First-principles data

* TiO$_2$ (rutile), (111) film at -2% biaxial strain, space group C2/m, the ideal rutile cell's axes a ≤ b, single domain at 0 K and fixed strain: DFT-LDA (remark: the same calculation in r2SCAN+rVV10 missed its lab check; functionals disagree on whether it's polar; undoped rutile TiO2 comes out much too soft) out-of-plane dielectric constant between fields of ±1 MV/cm 240, electric-field-induced polarisation normal to the film plane at 1 MV/cm 21.20 μC/cm², stored energy density U (E = 1 MV/cm, out of plane) 8.36 J/cm³
* amorphous In-Ga-Zn oxide (In:Ga:Zn = 2:1:2), O vacancy (charge +1; the missing O was bonded to 1 In and 2 Ga; nearest metals Ga at 1.7 Å, Ga at 1.9 Å, In at 2.6 Å, Ga at 3.1 Å and Zn at 3.4 Å): LAK on r²SCAN geometries (remark: not checked against measurements; a learned potential made the glass; this form is never the stable one in HSE06) standard deviation σ of the entire In, Ga and H hyperfine pattern in ESR 55.7 mT, RMS field spread σ$_B$ of the whole In, Ga and H EPR hyperfine pattern about its center of gravity (largest single-nucleus contribution excluded) 33.8 mT, spin participation ratio (as a fraction of a cell of about 160 atoms) 0.056
* Mg-substituted wurtzite ZnO (33.3% cation-site substitution), stress-free, one quasi-random Zn32Mg16O48 cell, uniform polarization reversal through the layered hexagonal structure: DFT-LDA half of the polarisation reversal 2P_s along the c-axis 84.9 μC/cm²
* the second transition state in the aqueous cleavage of the Zr-N bond of Zr(OH)3-NHZr(OH)3 (a cluster model of the oxidised surface of a nitride of Zr) by HF2⁻, 3 further explicit waters, etchant at 1 mol/L, a path on which the metal first binds the new group; at this point: Zr-F forms: ωB97M-V/SMD//B3LYP-D4 WBI of the Zr–N bond to the leaving group 0.54, intrinsic atomic orbital partial charge on the central zirconium atom 1.82 e, q$_{IAO}$(leaving N) -0.99 e, Wiberg bond index (WBI) for the incipient Zr–F bond 0.06
* a-InGaZnO (In:Ga:Zn = 5:1:6), Zn atom (bonded to 4 O; 3.39 Å from the defect) at interstitial H (charge -1; as H on metal; nearest metals Zn at 1.9 Å, In at 2.0 Å, In at 2.2 Å, Zn at 3.2 Å and Ga at 3.3 Å): r²SCAN (remark: such values missed their lab check; a learned potential made the glass; usually not the lowest form at this charge) electric quadrupole interaction constant C_Q(⁶⁷Zn) 17.0 MHz, electric-field-gradient (EFG) asymmetry η 0.85
* AlH(CH$_2$CHCH$_2$)* → AlH* + CH$_2$CHCH$_2$* on Al/Rh-terminated RhAl(110): r²SCAN+rVV10//rev-vdW-DF2 (remark: the same calculation in rev-vdW-DF2 missed its lab check) activation barrier relative to the adsorbed reactant 0.94 eV
* bare Rh(111) surface, Ta atom (bonded to 5 N, and to 2 Rh of the surface) of intact adsorbed Ta(NMe2)5, coverage 1.01 per nm²: r²SCAN+rVV10 (remark: at best metastable, as a reacted form is lower) Ta-N bond length (min) 2.07 angstrom, longest Ta-N bond distance 2.34 angstrom, minimum adsorbate–substrate bond length d(Ta–Rh) 2.69 angstrom, longest Ta–Rh bond length to the surface 2.76 angstrom, height above the topmost non-hydrogen atom of the adsorbate-free surface 2.5 angstrom
* c-[C(C(C)(CH$_3$))CHCHC(CH$_3$)CHCH]* → c-[C(C(C)(CH$_3$))CHCHC(CH$_2$)CHCH]* + H* on Ru(0001): harmonic transition-state theory on RPBE//rev-vdW-DF2 log10 of the forward rate coefficient in s⁻¹ at 200 °C 6.5, log10 of the forward rate coefficient in s⁻¹ at 300 °C 7.5, log10 of the forward rate coefficient in s⁻¹ at 400 °C 8.3, base-10 logarithm of the per-site reverse rate constant in s⁻¹ at 300 °C and unit coverages 5.9
* gaseous TeF3, name: tellurium trifluoride: r²SCAN-D4//ωB97X-D3(BJ) (remark: not checked against measurements) VIE 10.47 eV, AIE 8.52 eV, electron affinity at the fixed neutral geometry 2.48 eV, negative-ion vertical detachment energy 2.98 eV
* indium gallium zinc oxide (InGaZnO$_4$) (space group P2/m), defect pair of the H interstitial and the F interstitial (H$_{\mathrm{i}}$–F$_{\mathrm{i}}$), Ga and Zn ordered in rows, charge 0, C1 symmetry, local vibrational mode: the highest of 6, mainly a stretch of O-H: RPBE at r²SCAN's lattice vibrational wavenumber in the harmonic approximation using a cell with 84 sites and a single k point 3474 cm^-1
* La-doped HfO2/SiO2 on Si(001), Si atom (bonded to 1 O at 1.73 Å and 2 Si at 2.40 Å; 0.0 Å from the defect's centre; 0.2 Å into the Si from the Si/SiO2 interface at the channel's upper face) at a Si dangling bond (backed by two Si and one O) (charge -1; 0.2 Å into the Si from the Si/SiO2 interface at the channel's upper face) in a stack: HSE (remark: one small model of the interface) IAO atomic charge of silicon in the electronic ground state 0.19 e
* ZrO$_2$(-111) (monoclinic, hydroxylated, bridging OH at 4.5 nm⁻²), N atom (in C6H18HfN3; bonded to 2 C and Hf, and to Zr of the surface; one of 2 alike) of the adsorbed product of the step O-H* + Hf(NMe2)4 → O-Hf(NMe2)3* + HNMe2, coverage 0.75 per nm²: r²SCAN on r²SCAN+rVV10 geometries (remark: the product may have lower forms) ground-state Bader charge of N -1.32 e, Bader charge on core-ionised N, counting the hole's positive charge -1.22 e, Bader electrons gained by the adsorbate upon core-hole creation (overestimates the charge transfer) 0.22, peak-to-peak variation of the initial-state nitrogen 1s shift among like atoms 0.17 eV
* Zn3 cluster on H-terminated Si(111) (one H per top Si atom), lowest form found, unreacted with the surface: r²SCAN+rVV10 (remark: this method missed its lab check) cluster binding energy per atom vs. separated adatoms on the surface (positive = bound) 0.23 eV, detachment energy of one atom to an isolated adatom 0.53 eV, energy per atom relative to the bulk metal 1.36 eV, mean adsorption energy per atom relative to free atoms (positive = exothermic) 0.33 eV
* aluminium nitride (AlN) (space group P6$_3$mc), ordered substitutional alloy with B occupying 1/8 of the Al sites, wurtzite structure, neutral Al7BN8 cell of symmetry P3m1, in shear on (10-10) along [-12-10], other stresses relaxed: GGA-PBEsol true (Cauchy) shear stress when sheared by 21% 17.3 GPa, true (Cauchy) shear stress when sheared by 22.8% 16.8 GPa, true (Cauchy) shear stress when sheared by 24.5% 14.5 GPa
* beta-trisilicon tetranitride (space group P6$_3$/m), N-site vacancy (V$_{\mathrm{N}}$), on the N site with 3 Si neighbours at a mean 1.74 Å, net spin 1 μB at charge -2 and 0 μB at charge -3: DD-r²SCAN (remark: a lower electronic state was found; such values missed their lab check) emission linewidth at 0 K for hole capture by the -3 charge state 0.65 eV
* gas-phase abstraction Si(CH3)3(N(CH3)2) + CH3 → Si(CH2)(CH3)2(N(CH3)2) + CH4: transition-state theory with Eckart tunneling on r²SCAN-D4//ωB97X-D3(BJ) log₁₀ of the second-order rate constant (cm³ molecule⁻¹ s⁻¹) in the infinite-pressure limit at 100 °C -17.2, log₁₀ of the second-order rate constant (cm³ molecule⁻¹ s⁻¹) in the infinite-pressure limit at 200 °C -16.5, log₁₀ of the second-order rate constant (cm³ molecule⁻¹ s⁻¹) in the infinite-pressure limit at 300 °C -16.0, log₁₀ of the second-order rate constant (cm³ molecule⁻¹ s⁻¹) in the infinite-pressure limit at 400 °C -15.5